DFT results

Compound	Case	Method	Remark	Infrared band strength per cell for out-of-plane polarisation [km/mol]
α-cristobalite SiO2(101) surface with 4.9 NH2/nm²	band of the antisymmetric N-H stretch of weakly hydrogen-bonded NH2 bonded to Si (3 modes per cell) at the reacting site before the step N-H* + Hf(NEtMe)4 → N-Hf(NEtMe)3* + HNEtMe, 1.6 nm² per periodic cell	rev-vdW-DF2	not checked against measurements; one of several forms of this termination	15
otherwise H-covered Si(001)-2×1	band of the Si-Ge stretch of GeH3 bonded to Si (mixed with the motion of the slab's own bonds; 2 modes per cell) at the reacting site after the step Ge2H6(g) → GeH3* + GeH3* (at the two atoms of one dimer (bare Si and bare Si)), 2.4 nm² cell	PBEsol	not checked against measurements; the product may have lower forms; less sure, as it couples to atoms that were held	0.0